compound & space group & method & result \\
\hline
tetragonal Cu1 Ge2 Mn1 Y1 & No. 119 & MACE-MPA-0 (machine-learned potential) & Voigt–Reuss–Hill shear modulus 49.12 GPa; Hill-averaged Young's modulus 124.6 GPa; elastic stiffness constant C$_{11}$ 146.4 GPa; elastic stiffness constant C$_{12}$ 62.83 GPa; elastic stiffness constant C$_{13}$ 60.15 GPa; elastic stiffness constant C$_{33}$ 147.8 GPa \\
monoclinic Hf2 S5 Se3 Sn2 & No. 8 & rVV10 & Voigt–Reuss–Hill shear modulus 19.17 GPa; Hill-averaged Young's modulus 48.71 GPa; ω$_{max}$(Γ) of the simulation cell 306.2 cm^-1; mixing enthalpy with respect to P3m1 HfSnS$_{4}$ and P3m1 HfSnSe$_{4}$ -6.829 meV/atom; ν$_{H}$ 0.271 \\
rhombohedral ordered HgS$_{0.75}$Te$_{0.25}$ & No. 160 & PET-OMAD-S (machine-learned potential) & Voigt–Reuss–Hill shear modulus 12.55 GPa; Hill-averaged Young's modulus 34.82 GPa; elastic stiffness constant C$_{11}$ 72.75 GPa; elastic stiffness constant C$_{12}$ 43.22 GPa; elastic stiffness constant C$_{13}$ 36.39 GPa; elastic stiffness constant C$_{33}$ 86.34 GPa \\
ZrGe3Si2N8 & R-3m & PET-OMat-S (machine-learned potential) & Voigt–Reuss–Hill shear modulus 151.1 GPa; Hill-averaged Young's modulus 367.6 GPa; elastic stiffness constant C$_{11}$ 467.1 GPa; elastic stiffness constant C$_{12}$ 113.6 GPa; elastic stiffness constant C$_{13}$ 98.65 GPa; elastic stiffness constant C$_{33}$ 398.1 GPa \\
monoclinic As1 B3 P1 Sb1 & No. 8 & PET-OMAD-S (machine-learned potential) & Voigt–Reuss–Hill shear modulus 98.13 GPa; Hill-averaged Young's modulus 236.8 GPa; ν$_{H}$ 0.207; Vickers hardness H$_{V}$ from an empirical formula 14.82 GPa; speed of sound (longitudinal, polycrystalline) 7.209 km s⁻¹; speed of sound (shear waves, polycrystal) 4.384 km s⁻¹ \\
cubic In1 Ni1 Sb1 & No. 216 & PET-OMAD-S (machine-learned potential) & Voigt–Reuss–Hill shear modulus 28.54 GPa; Hill-averaged Young's modulus 77.38 GPa; elastic stiffness constant C$_{11}$ 146.4 GPa; elastic stiffness constant C$_{12}$ 60.83 GPa; elastic stiffness constant C$_{44}$ 21.65 GPa; ν$_{H}$ 0.356 \\
hexagonal Bi2 Cu1 Li1 Sr2 & No. 187 & DFT-PBEsol & Voigt–Reuss–Hill shear modulus 28.43 GPa; Hill-averaged Young's modulus 68.56 GPa; elastic stiffness constant C$_{11}$ 91.19 GPa; elastic stiffness constant C$_{12}$ 24.40 GPa; elastic stiffness constant C$_{13}$ 21.02 GPa; elastic stiffness constant C$_{33}$ 49.83 GPa \\
cubic Au1 Ni2 Sn1 & No. 225 & PET-OMAD-S (machine-learned potential) & Voigt–Reuss–Hill shear modulus 30.74 GPa; Hill-averaged Young's modulus 86.77 GPa; elastic stiffness constant C$_{11}$ 171.8 GPa; elastic stiffness constant C$_{12}$ 158.8 GPa; elastic stiffness constant C$_{44}$ 74.12 GPa; ν$_{H}$ 0.411 \\
tetragonal Ca1 Ge2 Ir1 Ru1 & No. 119 & PET-OMat-S (machine-learned potential) & Voigt–Reuss–Hill shear modulus 57.10 GPa; Hill-averaged Young's modulus 146.1 GPa; elastic stiffness constant C$_{11}$ 201.9 GPa; elastic stiffness constant C$_{12}$ 69.12 GPa; elastic stiffness constant C$_{13}$ 74.85 GPa; elastic stiffness constant C$_{33}$ 158.3 GPa \\
rhombohedral Ba2 O9 Sr1 W2 & No. 166 & MACE-MPA-0+D3(BJ) (machine-learned potential) & Voigt–Reuss–Hill shear modulus 56.04 GPa; Hill-averaged Young's modulus 142.3 GPa; elastic stiffness constant C$_{11}$ 201.9 GPa; elastic stiffness constant C$_{12}$ 72.17 GPa; elastic stiffness constant C$_{13}$ 61.73 GPa; elastic stiffness constant C$_{33}$ 146.8 GPa \\
K6Au2SeS3 & R3 & DFT-PBEsol & Voigt–Reuss–Hill shear modulus 9.16 GPa; Hill-averaged Young's modulus 23.97 GPa; ω$_{max}$(Γ) of the simulation cell 348.0 cm^-1; mixing enthalpy with respect to R$\bar{3}$c K$_{3}$AuSe$_{2}$ and R$\bar{3}$c K$_{3}$AuS$_{2}$ 1.372 meV/atom; ν$_{H}$ 0.308; speed of sound (longitudinal, polycrystalline) 3.066 km s⁻¹ \\
orthorhombic ordered AlP$_{0.8}$As$_{0.2}$ & No. 44 & GFN1-xTB (tight binding) & Voigt–Reuss–Hill shear modulus 36.49 GPa; Hill-averaged Young's modulus 93.12 GPa; ν$_{H}$ 0.276; Vickers hardness H$_{V}$ from an empirical formula 5.509 GPa; speed of sound (longitudinal, polycrystalline) 6.759 km s⁻¹; speed of sound (shear waves, polycrystal) 3.759 km s⁻¹ \\
cubic Ru2 Si1 Zr1 & No. 225 & DFT-PBEsol & Voigt–Reuss–Hill shear modulus 107.6 GPa; Hill-averaged Young's modulus 281.0 GPa; elastic stiffness constant C$_{11}$ 424.3 GPa; elastic stiffness constant C$_{12}$ 149.0 GPa; elastic stiffness constant C$_{44}$ 91.24 GPa \\
tetragonal Al1 Mn1 Sn1 & No. 107 & DFT-r2SCAN & Voigt–Reuss–Hill shear modulus 93.62 GPa; Hill-averaged Young's modulus 229.6 GPa; elastic stiffness constant C$_{11}$ 240.5 GPa; elastic stiffness constant C$_{12}$ 81.30 GPa; elastic stiffness constant C$_{13}$ 102.7 GPa \\
rhombohedral ordered SnS$_{0.25}$Te$_{0.75}$ & No. 166 & DFT (LDA) & Voigt–Reuss–Hill shear modulus 33.01 GPa; Hill-averaged Young's modulus 81.89 GPa; elastic stiffness constant C$_{11}$ 95.49 GPa; elastic stiffness constant C$_{12}$ 25.89 GPa; elastic stiffness constant C$_{13}$ 39.10 GPa; elastic stiffness constant C$_{33}$ 74.54 GPa \\
monoclinic Cs4 Mo1 O4 S4 W1 & No. 5 & SevenNet-l3i5 (machine-learned potential) & Voigt–Reuss–Hill shear modulus 4.02 GPa; Hill-averaged Young's modulus 10.60 GPa; ω$_{max}$(Γ) of the simulation cell 906.3 cm^-1; mixing enthalpy with respect to C2/c Cs$_{2}$MoO$_{2}$S$_{2}$ and C2/c Cs$_{2}$WO$_{2}$S$_{2}$ 0.846 meV/atom; ν$_{H}$ 0.319; speed of sound (longitudinal, polycrystalline) 2.034 km s⁻¹ \\
CuSbN2 & I-42d & GAM & Voigt–Reuss–Hill shear modulus 48.05 GPa; Hill-averaged Young's modulus 124.8 GPa; elastic stiffness constant C$_{11}$ 135.2 GPa; elastic stiffness constant C$_{12}$ 77.49 GPa; elastic stiffness constant C$_{13}$ 86.44 GPa; elastic stiffness constant C$_{33}$ 164.5 GPa \\
Rb3GaH6 & Fm-3m & DFT-PBEsol & Voigt–Reuss–Hill shear modulus 6.34 GPa; Hill-averaged Young's modulus 17.36 GPa; elastic stiffness constant C$_{11}$ 42.50 GPa; elastic stiffness constant C$_{12}$ 11.96 GPa; elastic stiffness constant C$_{44}$ 3.18 GPa \\
rhombohedral In1 K1 S2 & No. 160 & PET-OMAD-S (machine-learned potential) & Voigt–Reuss–Hill shear modulus 23.47 GPa; Hill-averaged Young's modulus 60.15 GPa; elastic stiffness constant C$_{11}$ 80.82 GPa; elastic stiffness constant C$_{12}$ 35.79 GPa; elastic stiffness constant C$_{13}$ 24.08 GPa; elastic stiffness constant C$_{33}$ 83.97 GPa \\
Ba2N2F & C2/c & DFT-HSE06 & Voigt–Reuss–Hill shear modulus 18.71 GPa; Hill-averaged Young's modulus 47.42 GPa; ν$_{H}$ 0.267; speed of sound (longitudinal, polycrystalline) 3.332 km s⁻¹; speed of sound (shear waves, polycrystal) 1.878 km s⁻¹; Debye characteristic temperature from elastic data 228.6 K \\
rhombohedral Mg2 S4 Te1 Zn3 & No. 160 & PET-OMAD-S (machine-learned potential) & Voigt–Reuss–Hill shear modulus 21.12 GPa; Hill-averaged Young's modulus 56.59 GPa; elastic stiffness constant C$_{11}$ 90.46 GPa; elastic stiffness constant C$_{12}$ 45.34 GPa; elastic stiffness constant C$_{13}$ 36.06 GPa; elastic stiffness constant C$_{33}$ 115.0 GPa \\
cubic Ba1 F6 W1 & No. 225 & DFT (LDA) & Voigt–Reuss–Hill shear modulus 17.88 GPa; Hill-averaged Young's modulus 48.87 GPa; elastic stiffness constant C$_{11}$ 162.5 GPa; elastic stiffness constant C$_{12}$ 10.12 GPa; elastic stiffness constant C$_{44}$ 2.37 GPa; ν$_{H}$ 0.366 \\
monoclinic Na2 S1 Se3 Si1 Sr1 & No. 8 & MACE-MPA-0 (machine-learned potential) & Voigt–Reuss–Hill shear modulus 13.16 GPa; Hill-averaged Young's modulus 33.95 GPa; ν$_{H}$ 0.290; speed of sound (longitudinal, polycrystalline) 3.517 km s⁻¹; speed of sound (shear waves, polycrystal) 1.913 km s⁻¹; Debye characteristic temperature from elastic data 217.7 K \\
rhombohedral La1 Ni1 Rh1 Zn1 & No. 160 & PET-OMat-S (machine-learned potential) & Voigt–Reuss–Hill shear modulus 28.45 GPa; Hill-averaged Young's modulus 74.19 GPa; elastic stiffness constant C$_{11}$ 118.0 GPa; elastic stiffness constant C$_{12}$ 32.79 GPa; elastic stiffness constant C$_{13}$ 38.65 GPa; elastic stiffness constant C$_{33}$ 111.8 GPa \\
tetragonal Ag3 Al1 Ti4 & No. 139 & PET-OMAD-S (machine-learned potential) & Voigt–Reuss–Hill shear modulus 35.26 GPa; Hill-averaged Young's modulus 96.30 GPa; ω$_{max}$(Γ) of the simulation cell 301.9 cm^-1; mixing enthalpy with respect to P4/mmm TiAl and P4/mmm TiAg 8.574 meV/atom; ν$_{H}$ 0.365; speed of sound (longitudinal, polycrystalline) 4.878 km s⁻¹ \\
orthorhombic Ag1 Sr2 Zn1 & No. 38 & PET-OMAD-S (machine-learned potential) & Voigt–Reuss–Hill shear modulus 11.78 GPa; Hill-averaged Young's modulus 30.86 GPa; ν$_{H}$ 0.310; speed of sound (longitudinal, polycrystalline) 2.990 km s⁻¹; speed of sound (shear waves, polycrystal) 1.570 km s⁻¹; Debye characteristic temperature from elastic data 167.7 K \\
orthorhombic Al1 As2 Ga3 Sb2 & No. 25 & PET-OMat-S (machine-learned potential) & Voigt–Reuss–Hill shear modulus 32.88 GPa; Hill-averaged Young's modulus 81.58 GPa; ν$_{H}$ 0.241; Vickers hardness H$_{V}$ from an empirical formula 4.964 GPa; speed of sound (longitudinal, polycrystalline) 4.447 km s⁻¹; speed of sound (shear waves, polycrystal) 2.599 km s⁻¹ \\
hexagonal Ag1 Sc3 Si2 Zn3 & No. 189 & PET-MAD-S 1.6 (machine-learned potential) & Voigt–Reuss–Hill shear modulus 58.21 GPa; Hill-averaged Young's modulus 144.8 GPa; elastic stiffness constant C$_{11}$ 153.7 GPa; elastic stiffness constant C$_{12}$ 45.05 GPa; elastic stiffness constant C$_{13}$ 73.32 GPa; elastic stiffness constant C$_{33}$ 162.3 GPa \\
monoclinic Ca2 Mg1 O6 Te1 & No. 12 & DFT-PBEsol & Voigt–Reuss–Hill shear modulus 68.13 GPa; Hill-averaged Young's modulus 174.4 GPa; ω$_{max}$(Γ) of the simulation cell 736.8 cm^-1; ν$_{H}$ 0.280; speed of sound (longitudinal, polycrystalline) 6.923 km s⁻¹; speed of sound (shear waves, polycrystal) 3.828 km s⁻¹ \\
ZnHg3S3Se & R3m & DFT-PBEsol & Voigt–Reuss–Hill shear modulus 17.05 GPa; Hill-averaged Young's modulus 46.72 GPa; elastic stiffness constant C$_{11}$ 82.85 GPa; elastic stiffness constant C$_{12}$ 44.85 GPa; elastic stiffness constant C$_{13}$ 45.04 GPa; elastic stiffness constant C$_{33}$ 105.3 GPa \\
hexagonal Al1 Ca3 & No. 187 & MACE-MPA-0 (machine-learned potential) & Voigt–Reuss–Hill shear modulus 6.38 GPa; Hill-averaged Young's modulus 17.35 GPa; elastic stiffness constant C$_{11}$ 26.05 GPa; elastic stiffness constant C$_{12}$ 20.45 GPa; elastic stiffness constant C$_{13}$ 11.24 GPa; elastic stiffness constant C$_{33}$ 48.62 GPa \\
cubic Ba2 O6 Sc1 Zr1 & No. 225 & MACE-MPA-0 (machine-learned potential) & Voigt–Reuss–Hill shear modulus 56.97 GPa; Hill-averaged Young's modulus 148.1 GPa; ν$_{H}$ 0.300; speed of sound (longitudinal, polycrystalline) 5.992 km s⁻¹; speed of sound (shear waves, polycrystal) 3.205 km s⁻¹; Debye characteristic temperature from elastic data 430.5 K \\